Calculated properties

Within r²SCAN+U, NaCoO2 [P63/mmc] (temperature: 300) is found to have a maximum directional κ$_L$ at 300 K from the r2SCAN+U phonon Boltzmann transport equation of 50.88 W/(m·K), a lattice thermal conductivity along the least conductive direction at 300 K (r2SCAN+U) of 9.46 W/(m·K), a lattice thermal conductivity anisotropy κ$_{max}$/κ$_{min}$ at 300 K (r2SCAN+U) of 5.4, a directionally averaged isotopically pure lattice thermal conductivity κ$_{lat}$ at 300 K from the Boltzmann transport equation with r²SCAN+U of 37.10 W/(m·K), a mean fractional phonon linewidth ⟨Γ/ω⟩ at T = 300 K from r²SCAN+U of 0.8 % and a relative weight of four-phonon processes in the scattering of heat-conducting phonons at 300 K (r2SCAN+U Boltzmann transport) of 7 %.

Within PBEsol, hexagonal SSeTa [P6$_3$mc, no. 186] is found to have a formation energy per atom of -0.98 eV/atom.

Within r²SCAN, tetragonal AgBi$_3$Rb [I4mm, no. 107] is found to have a density of 7.95 g/cm³, a decomposition energy (negative if stable) of 65 meV/atom, a crystal binding energy relative to isolated atoms of 2.24 eV/atom and a DOS at the Fermi level of 0.30 per eV per atom.

rhombohedral CaHgO$_6$Sn$_2$ [R3, no. 146] was studied in HSE06, where its net spin moment equals 0.00 μ_B/atom.

Within r²SCAN, NbOI2 [C2] is found to have a net spin moment of 0.00 μ_B/atom.

trigonal Br$_2$RhSc$_2$ [P$\bar{3}$m1, no. 164] was studied in r²SCAN+rVV10, where its net spin moment equals 0.11 μ_B/atom.

Within r²SCAN, triclinic NaNbSi$_2$O$_7$·3H$_2$O [P1, no. 1] is found to have a formation energy per atom of -2.03 eV/atom.

Within PBE, KBaCuO3 [Imm2] is found to have a formation energy per atom of -1.44 eV/atom.

BaS2 [I4/mcm] (gap: HSE06, wavelength: 589, thickness: 500) was studied in r²SCAN with independent particles and HSE06's gap, at long wavelengths, where its static refractive index in the independent-particle approximation equals 2.21 and its independent-particle birefringence Δn in the long-wavelength limit equals 0.173.

Pr3CBr5 [P-1, triclinic] was studied in r²SCAN+rVV10 (remark: 4f moments left out), where its net spin moment equals 0.00 μ_B/atom.

tetragonal GeO$_4$Zr [P$\bar{4}$2$_1$m, no. 113] was studied in PBE, where its density equals 5.53 g/cm³, its decomposition energy (negative if stable) equals 120 meV/atom and its crystal binding energy relative to isolated atoms equals 6.13 eV/atom.

hexagonal HNiRhTh [P$\bar{6}$m2, no. 187] was studied in r²SCAN (remark: the magnetic order is undecided), where its largest atomic magnetic moment equals 0.54 Bohr magnetons, its saturation magnetisation μ_0M_s equals 0.00 T, its absolute value of the spin polarization at E$_F$ equals 0.0 % and its energetic preference for ferromagnetism over the lowest-lying alternative ordering equals -1 meV per magnetic atom.